barium aluminum hydride (Ba2AlH7) (C2/c, monoclinic) was studied in r2SCAN, where its calculated electronic band gap equals 3.47 eV.
rubidium scandium oxide (Rb3ScO3) (C2/m, monoclinic) was studied in r2SCAN (remark: has imaginary modes; without LO-TO splitting), where its highest phonon wavenumber at q = 0 (without LO–TO splitting) equals 637 cm^-1.
Within r2SCAN+rVV10, bismuth aluminum telluride (BiAl2Te4) (P4/nnc, tetragonal) is found to have an average frequency weighted by the Bi partial VDOS of 69 cm^-1, an average frequency weighted by the Al partial VDOS of 275 cm^-1 and an average frequency weighted by the Te partial VDOS of 99 cm^-1.
lanthanum zirconium selenide (La2ZrSe5) (Pnma, orthorhombic) (evaluated at temperature T = 600 K) was studied in r2SCAN+rVV10, where its phononic part of the thermal conductivity for heat flow along the crystallographic a axis equals 0.70 W m-1 K-1, its lattice thermal conductivity κl in the b direction equals 1.1 W m-1 K-1 and its lattice thermal conductivity along the c axis equals 0.98 W m-1 K-1.
Within r2SCAN+U, Ca2NiPtO6 (P21/c) is found to have a root mean square displacement (RMSD) of Pt along the crystallographic a axis at 298 K of 0.063 Å, a b-axis RMS displacement of Pt at 298 K of 0.061 Å, an rms vibrational amplitude of platinum in the c direction at 298 K of 0.062 Å, a root mean square displacement (RMSD) of O along the crystallographic a axis at 298 K of 0.087 Å, a b-axis RMS displacement of O at 298 K of 0.087 Å and an rms vibrational amplitude of oxygen in the c direction at 298 K of 0.088 Å.
Zn2SiS4 (I-42m) was studied in r2SCAN, where its distance between the nearest silicon and sulfur atoms equals 2.13 Å and its distance between the nearest zinc and sulfur atoms equals 2.34 Å.
Within r2SCAN, potassium palladium carbide (K2PdC2) (P-3m1, trigonal) is found to have a high-frequency relative permittivity of 4.95, an ε_ion of 5.01, a real part of the refractive index of 2.23, an optical birefringence of 0.971, a sub-gap reflectivity R of 0.144 and an optical polarizability of 16.2 Å³ per formula unit.
Conduction electrons in niobium iridium sulfide (NbIrS4) (Pmn21, orthorhombic) was studied in HSE06+SOC, where its largest ratio of power factor to scattering time at room temperature equals 14 ×10¹⁰ W/(m K² s), its largest ratio of power factor to scattering time at 600 K equals 28 ×10¹⁰ W/(m K² s) and its largest ratio of power factor to scattering time at 900 K equals 41 ×10¹⁰ W/(m K² s).